Simulation summary

GaMgSbSe [#31]
functional: r2SCAN+rVV10
calculated energy band gap: 1.26 eV

WCrO₄ [#12]
functional: r²SCAN
ρ: 7.95 g/cc
crystal binding energy relative to isolated atoms: 6.15 eV atom⁻¹

IrPS [#31]
functional: r²SCAN
incompressibility: 196 GPa

ScMgS₂ [#166], (10-17) surface
functional: r²SCAN
vacuum work function: 3.22 eV

CaAs₂O₆ [#162], temperature: 300
functional: Boltzmann equation in PET-MAD, on a structure that the potential relaxed and DFT didn't
average phonon thermal conductivity at 300 K from Boltzmann transport with an ML potential: 17.56 W m-1 K-1
κL along the highest-κL direction (BTE, MLIP, 300 K): 22.44 W m-1 K-1
LTC in the most thermally resistive direction at 300 K from the phonon Boltzmann equation with MLIP force constants: 7.79 W m-1 K-1
highest-to-lowest directional ratio of lattice thermal conductivity κl at 300 K obtained by solving the BTE with a machine learning potential (MLP): 2.88
direction-averaged LTC in the isotopically pure limit at 300 K (MLP-based phonon BTE): 17.72 W m-1 K-1
mean frequency-normalised phonon linewidth at 300 K from MLIP-based Boltzmann transport: 0.85 %

Bi₂Li [#58]
functional: r²SCAN
volume: 29.0 Å³ per atom

ErCl₃ [#70]
functional: r2SCAN+rVV10
volume: 29.6 Å³ per atom

TaTi₄N₃ [#166], spin-orbit: if heavy
functional: Eliashberg theory (on r2SCAN's linear response, with PBEsol's spin-orbit correction)
superconducting coherence length in the clean limit: 985 nm
product λ⟨ω²⟩ of EPC constant and mean square phonon frequency in r2SCAN, with any SOC correction: 542 meV²